DFT results

Task: estimate the r2SCAN result for C on Si's site near the interface of nitrided SiO2 on the polar faces of 4H-SiC (3.9 Å into the 4H-SiC from interface 2, the C face, (000-1), of 4H-SiC against nitrided SiO2, at a site bonded to 4 C) (remark: one site in one model; shallow levels aren't counted).
Answer: most stable charge state from the VBM to the CBM of 4H-SiC 0.00 e